Calculated properties

| formula | space group | case | method | remark | result |
|---|---|---|---|---|---|
| 5-layer stack of BN in Ab Ca Bc Cb Bc stacking | - | anion positions in capital letters, lowest atomic plane first | optB86b-vdW | not checked against measurements | lattice constant a (taken from the isolated layer and kept fixed) 2.510 Å; interlayer adhesion energy per interface 25.46 meV/Å^2; potential step ΔV (upper minus lower vacuum) -289.0 mV; 2D electric polarization along the upward surface normal -2.559 pC/m |
| amorphous InGaZnO$_{4}$ quenched at 270 K/ps | - | O atom (bonded to 1 Ga and 2 Zn; to 1 Ga and 3 Zn without the defect; 2.93 Å from the defect) at an O vacancy (charge +2; the missing O was bonded to 1 In and 2 Zn; nearest metals Zn at 2.6 Å, Zn at 2.7 Å, In at 3.1 Å, Zn at 3.5 Å and Ga at 3.6 Å) | DFT (r2SCAN) | not checked against measurements; a learned potential made the glass; includes a lasting rearrangement of the glass; without the cell's charged background, about 0.2 eV higher per unit of positive charge; with the core hole its sign may differ | O 1s binding energy shift in the initial-state approximation, relative to the O mean in the pristine film 0.40 eV; O 1s BE shift (initial state only, same atom, defective minus pristine) 0.08 eV |
| amorphous indium zinc oxide with an atomic In:Zn ratio of 1:1 | - | Zn atom (bonded to 5 O; to 4 O without the defect; 2.78 Å from the defect) at interstitial H (charge +1; as a hydroxyl; nearest metals In at 2.5 Å, In at 2.7 Å, In at 2.7 Å, Zn at 2.8 Å and Zn at 2.9 Å) | LAK on r2SCAN geometries | such values missed their lab check; a learned potential made the glass; includes a lasting rearrangement of the glass | ⁶⁷Zn quadrupolar coupling constant C_Q 22.6 MHz |
| a free-standing (111) film of 5 cation layers cut from polar orthorhombic (Pca21) Hf0.5Zr0.5O2 | - | polar axis c, Hf and Zr in alternate planes, with 4 × (O replaced by 2 F) on each face per 45 Å² cell | LDA on r2SCAN+rVV10 geometries | not checked against measurements | energy of the uncleaved crystal above the bulk monoclinic phase (space group P21/c) 43.3 meV per cation; vacuum level (VL) offset of the +P face with respect to the −P face -0.61 eV |
| H2S adsorbed on fluorinated MgO(111), with 13.1 bridging F per nm² | - | molecular adsorption, coverage 1.09 nm⁻² | rev-vdW-DF2//r2SCAN+rVV10 | not checked against measurements | adsorption energy E$_{ads}$ (negative = exothermic) -0.12 eV |
| gas-phase reaction AlH2(NHMe) → AlH2 + NHMe | - | - | a collision-limit estimate on ωB97M(2)//PBE0-D3(BJ) | not checked against measurements | upper limit of log10 k∞ (k∞ in s⁻¹) at 200 °C -28.9; upper limit of log10 k∞ (k∞ in s⁻¹) at 300 °C -20.6; upper limit of log10 k∞ (k∞ in s⁻¹) at 400 °C -14.9 |
| reaction Ru(EtCp)(dmpd)* → Ru(CH3C(CH2)CC(CH2)CH3)(EtCp)* + H* on Ru(10-11) | - | dmpd: 2,4-dimethylpentadienyl | RPBE//rev-vdW-DF2 | this method puts whole depositions too far uphill | ΔE$_{rxn}$ (species adsorbed separately) -2.33 eV |
| CH3C(CH2)NC(CH2)N adsorbed on Ni/Si-terminated NiSi(111) | - | - | RPBE//rev-vdW-DF2 | the same calculation in rev-vdW-DF2 missed its lab check | formation energy (gas-phase references: CH$_{4}$, NH$_{3}$, H$_{2}$) 6.88 eV |
| MgAu$_{2}$Ga intermetallic | P6$_{3}$/mmc, no. 194 | - | DFT (r2SCAN) | not checked against measurements | ballistic-limit conductance per cross-sectional area, current crossing the (0001) plane 0.357 ×10¹⁵ S/m²; ballistic-limit conductance per cross-sectional area, current crossing the (10$\bar{1}$0) plane 0.610 ×10¹⁵ S/m²; ballistic-limit conductance per cross-sectional area, current crossing the (11$\bar{2}$0) plane 0.582 ×10¹⁵ S/m²; ballistic-limit conductance per cross-sectional area, current crossing the (10$\bar{1}$1) plane 0.584 ×10¹⁵ S/m²; mean ballistic G/A, averaged over all planes 0.532 ×10¹⁵ S/m² |
| gaseous PbOCl | - | name: chlorooxolead | ωB97M-V without VV10//ωB97X-D3(BJ) | not checked against measurements | mean static electronic polarisability 8.83 Å3 |
| gaseous CF3OCHF2⁻ | - | doublet, in loosely held pieces, anion of: difluoromethyl trifluoromethyl ether | ωB97X-D3(BJ) | - | min. signed Hirshfeld charge on one F atom -0.20 e; highest net charge on an individual fluorine atom from Hirshfeld population analysis -0.12 e; charge on the O atom from Hirshfeld population analysis (HPA) -0.43 e; minimum Hirshfeld spin population on any F atom 0.00; maximum Hirshfeld atomic spin population for F 0.11; integrated spin density on the O atom (Hirshfeld partitioning) 0.01 |
| gas-phase dissociative ionization e⁻ + ZnEt(OEt) → Zn(OEt) + C2H5⁺ + 2 e⁻ | - | - | B2GP-PLYP-D3(BJ)//ωB97X-D3(BJ) | not checked against measurements | E$_{th}$ (thermochemical, 0 K) 10.98 eV |